First-principles data

(10-10)-oriented Ga2Mn2Si surface in P-3m1, 10.4-Å-thick slab / PBEsol+DMFT / largest long-lived d-shell local moment in the paramagnetic state 3.424 μB / largest instantaneous d-shell magnetic moment 3.582 μB
WCo in R-3m, (10-10) surface, 4.6 Å film / PBEsol+DMFT / largest long-lived d-shell local moment in the paramagnetic state 0.435 μB / largest instantaneous d-shell magnetic moment 1.541 μB / quasiparticle mass enhancement factor m*/m_b 1.475
NiSbTi in F-43m, Co-on-Ni substitution (Co_Ni), substituted fraction x = 1/8 / PBEsol+DMFT / largest long-lived d-shell local moment in the paramagnetic state 0.322 μB / largest instantaneous d-shell magnetic moment 1.674 μB
As7Cu9La2Mn3 in P-6 / PBEsol+DMFT (remark: not the ground state) / largest long-lived d-shell local moment in the paramagnetic state 3.670 μB / largest instantaneous d-shell magnetic moment 3.785 μB
N2NbTa3Zr2 in P4mm / PBEsol+DMFT / largest long-lived d-shell local moment in the paramagnetic state 0.028 μB / largest instantaneous d-shell magnetic moment 1.717 μB / quasiparticle mass enhancement factor m*/m_b 1.015
WMn4Al in F-43m / PBEsol+DMFT / largest long-lived d-shell local moment in the paramagnetic state 0.575 μB / largest instantaneous d-shell magnetic moment 2.036 μB
CoIr2Ru in I-4m2, neutral Co vacancy (V_Co), 32-site supercell / PBEsol+DMFT / largest long-lived d-shell local moment in the paramagnetic state 0.415 μB / largest instantaneous d-shell magnetic moment 1.577 μB
barium titanium oxide in P2_1/m, Y-on-Ba substitution (Y_Ba), substituted fraction x = 1/6 / PBEsol+DMFT / largest long-lived d-shell local moment in the paramagnetic state 0.881 μB / largest instantaneous d-shell magnetic moment 1.406 μB